Relaxed structures from a DFT study of the aqueous cleavage of the Al-N bond of Al(OH)2(H2O)-NHAl(OH)2(H2O) (a cluster model of AlN) by two HF; 3 further explicit waters, its parts already together

They can include metastable forms and fragments. Learned potentials proposed many of the starting structures.

An intermediate (2 Al, 2 F, 17 H, 1 N and 9 O atoms, singlet), relaxed in B3LYP-D4 in a continuum of water:
31
pbc="F F F"
O -2.237 -0.536 1.273
Al -0.735 -0.461 2.198
O 0.069 1.126 2.181
O -0.843 -1.027 3.847
N 0.411 -1.414 1.026
Al 0.587 -0.827 -0.866
O 2.458 -0.289 -0.635
O 0.212 1.041 -0.458
O -1.315 -1.194 -1.097
F 1.119 -2.404 -1.444
F -1.824 0.081 -3.276
O 2.748 1.008 1.635
O 0.608 -0.187 -2.736
O -1.831 2.157 -1.727
H -3.071 -0.165 1.588
H -0.283 1.865 2.695
H 2.647 0.242 0.203
H -1.412 -1.786 4.033
H 1.35 -1.469 1.433
H 3.087 -1.028 -0.647
H 0.149 1.275 0.508
H 3.106 1.905 1.554
H 1.806 1.124 1.924
H 0.105 -2.391 0.977
H -1.913 1.436 -2.412
H -1.853 -0.921 -0.295
H -1.709 -0.762 -1.908
H 1.034 -0.818 -3.338
H -0.555 1.494 -0.919
H -1.584 2.956 -2.216
H -0.331 -0.033 -3.099

The products' complex (2 Al, 2 F, 17 H, 1 N and 9 O atoms, singlet), relaxed in B3LYP-D4 in a continuum of water:
31
pbc="F F F"
O -1.736 3.43 -0.354
Al -0.549 2.212 0.155
O -0.571 1.418 1.771
O -1.703 0.729 -0.45
N 0.644 3.75 0.828
Al 0.794 -2.086 0.483
O 1.186 -0.899 -1.043
O 0.721 -3.529 -0.937
O -0.985 -1.612 0.189
F 2.543 -2.373 0.615
F 0.364 -3.287 1.721
O 0.985 -0.635 1.782
O 0.722 1.619 -0.974
O -1.672 -2.948 -2.018
H -2.562 3.093 -0.726
H -0.296 1.951 2.529
H -1.882 0.707 -1.402
H -1.405 -0.229 -0.186
H 0.885 4.406 0.078
H -1.565 -2.344 -1.231
H 0.757 -4.427 -0.571
H 1.887 -0.303 1.901
H 0.36 0.176 1.777
H 0.178 4.307 1.551
H 2.106 -0.984 -1.336
H -1.565 -1.927 0.897
H 1.531 3.435 1.233
H 0.993 0.109 -0.999
H 1.561 2.097 -1.011
H -1.616 -2.372 -2.795
H -0.111 -3.483 -1.479

The reactants' complex (2 Al, 2 F, 17 H, 1 N and 9 O atoms, singlet), relaxed in B3LYP-D4 in a continuum of water:
31
pbc="F F F"
O -2.371 -0.391 0.659
Al -0.459 -0.035 0.755
O -0.16 -1.436 -0.526
O -0.809 1.272 2.165
N 1.462 0.409 0.797
Al 2.415 0.579 -0.848
O 2.271 -1.087 -1.425
O 1.426 1.649 -1.856
O 4.025 1.236 -0.703
F -0.464 -0.038 4.224
F -3.052 0.58 -1.53
O -0.367 -1.355 2.165
O -1.943 -1.568 -2.489
O -0.804 1.324 -0.554
H -2.656 -1.305 0.815
H 0.756 -1.437 -0.947
H -1.668 1.722 2.132
H -0.708 0.869 3.107
H 1.941 -0.292 1.374
H 2.488 -1.299 -2.343
H 1.714 2.565 -1.977
H 4.685 0.739 -0.202
H 0.317 -2.04 2.108
H -2.807 -0.065 -0.204
H -1.533 -1.403 -3.351
H 1.56 1.278 1.33
H -0.357 -0.947 3.117
H -0.819 -1.523 -1.277
H -2.425 -0.728 -2.256
H -1.632 1.182 -1.098
H -0.027 1.545 -1.161

A reactant or product on its own (2 F, 8 H and 3 O atoms, singlet), relaxed in B3LYP-D4 in a continuum of water:
13
pbc="F F F"
F 0.884 -2.175 -0.786
F -0.075 -0.631 -2.238
O -0.563 1.512 -1.257
O -0.473 1.27 1.238
O 0.787 -1.058 1.706
H 0.826 -1.522 0.841
H -0.333 0.567 -1.701
H 0.122 2.151 -1.523
H 0.459 -1.495 -1.44
H -1.368 1.23 1.613
H -0.528 1.418 -0.206
H 0.308 -1.661 2.295
H -0.046 0.395 1.458
